TiHfGe2Si2 (F222), neutral Si vacancy, 36-atom cell, from the pure elements by MACE-MPA-0 (machine-learned potential) → E_f 1.56 eV
ZrTi3Si8 (Amm2), neutral Ti vacancy (site 2 of 2), 36-atom cell, from the pure elements by r2SCAN → E_f 3.21 eV
orthorhombic perovskite barium metaplumbate, neutral H at an interstitial site, 30-atom cell, from the pure elements by r2SCAN → E_f -0.79 eV
Ga4SbAs3 (P-43m), neutral As-on-Sb antisite, 32-atom cell, from the pure elements by PBEsol (remark: doubtful: it includes the strain energy of another functional's geometry) → E_f -0.45 eV
Pb2AlCo2 (P-3m1), neutral Al vacancy, 30-atom cell, from the pure elements by PET-OMat-S (machine-learned potential) (remark: doubtful: it relaxed to a cell whose proportions differ from the given one's by over 8%) → E_f 1.83 eV
Ge11Si3 (P1), neutral interstitial Si, 42-atom cell, Si-rich by PBEsol → E_f 3.48 eV
Ta2ScLuO8 (P2), neutral Lu-on-Ta antisite (site 1 of 2), 24-atom cell, from the pure elements by PBE (remark: doubtful: it includes the strain energy of another functional's geometry) → E_f 4.09 eV
WSSe (Pm), neutral S vacancy (site 4 of 4), 24-atom cell, from the pure elements by PBE+D3(BJ) → E_f 3.67 eV
ZnIn2Te4 (I-4), neutral In vacancy (site 2 of 2), 35-atom cell, from the pure elements by PBEsol → E_f 2.26 eV
SnMg2SiN4 (I-4), neutral Mg vacancy (site 2 of 2), 32-atom cell, from the pure elements by revPBE (remark: doubtful: it includes the strain energy of another functional's geometry) → E_f 6.20 eV
InZnScO4 (R3m), neutral Cu at an interstitial site, 28-atom cell, from the pure elements by MACE-MPA-0 (machine-learned potential) → E_f 2.81 eV
MoW2Si6 (C222), neutral W vacancy, 36-atom cell, from the pure elements by PET-OMAD-S (machine-learned potential) → E_f 2.54 eV
LaScAl2O6 (Imm2), neutral La vacancy, 40-atom cell, from the pure elements by PET-OMat-S (machine-learned potential) → E_f 12.09 eV
W3NbS8 (Pmm2), neutral S vacancy (site 3 of 4), 24-atom cell, from the pure elements by rev-vdW-DF2 (remark: doubtful: it includes the strain energy of another functional's geometry) → E_f 3.31 eV
cubic magnesium germanide, neutral Mg vacancy, 24-atom cell, Ge-rich by LDA (remark: doubtful: it includes the strain energy of another functional's geometry) → E_f 1.30 eV
MgCdS2 (P3m1), neutral Mg vacancy, 36-atom cell, from the pure elements by PBE → E_f 5.85 eV
K2BrCl (P4/mmm), neutral Cl-on-Br antisite, 32-atom cell, from the pure elements by r2SCAN → E_f -0.31 eV
Sn3GeSi2N8 (Imm2), neutral N vacancy (next to 1 Ge, 1 Si and 2 Sn), 28-atom cell, from the pure elements by MS2 (remark: doubtful: it includes the strain energy of another functional's geometry) → E_f 1.79 eV
SnGeHf2O8 (Cmm2), neutral Hf vacancy (site 2 of 2), 24-atom cell, from the pure elements by MACE-MPA-0 (machine-learned potential) → E_f 15.99 eV
Al4N3P (Pm), neutral N-on-P antisite, under +1.5% of biaxial strain in the (001) plane (on the ordered crystal's own axes), 32-atom cell, from the pure elements by PBE → E_f -2.48 eV
Cu2SrSb2 (P4/nmm), neutral Cu vacancy (5-fold site), 30-atom cell, from the pure elements by PBE (remark: doubtful: it includes the strain energy of another functional's geometry) → E_f -0.23 eV
SnLiSc (F-43m), neutral Sn vacancy, 24-atom cell, from the pure elements by PBEsol (remark: doubtful: it includes the strain energy of another functional's geometry) → E_f 3.47 eV
zinc blende aluminum antimonide, neutral Sb-on-Al antisite, 32-atom cell, Al-rich by LAK (remark: doubtful: it includes the strain energy of another functional's geometry) → E_f 2.76 eV
In2GaAlO6 (Cm), neutral Al-on-In antisite (7-fold site), 30-atom cell, from the pure elements by PBEsol → E_f -3.27 eV